Simulation summary

At the r2SCAN on HSE06 geometries level, the Se<sub>O</sub> defect in monoclinic ZrO<sub>2</sub> (space group P2<sub>1</sub>/c) (charge +1, spin 1/2, on the O site with 3 Zr at a mean 2.09 Å, about C1 symmetry, nucleus: Zr with 6 O at 2.03 to 2.25 Å and 1 Se at 2.95 Å, 2.95 Å from the atom with the most spin) (remark: this charge is never the stable one) shows a quadrupolar coupling constant of ⁹¹Zr of -47.0 MHz and a N↑ − N↓ in the atom's Voronoi cell of 0.026 electrons.